At the PBEsol level, ScB$_6$As$_7$ [R3, No. 146] (same cell size and shape as AlB$_6$As$_7$) shows an elastic stiffness constant C$_{33}$ of 252.3 GPa, an elastic stiffness constant C$_{44}$ of 34.18 GPa, an isotropic Poisson ratio (VRH) of 0.376, a longitudinal acoustic velocity (polycrystalline average) of 5.852 km/s, a polycrystalline transverse sound velocity of 2.607 km/s and a Debye temperature from elastic constants of 356.7 K.